formula & space group & theory & calculated QP gap at the G0W0 level [eV] \\
\hline
AlGeO3 & P-31m & derived from G0W0@r2SCAN & 6.33 \\
AlTiO3I & R-3 & derived from G0W0@r2SCAN & 3.35 \\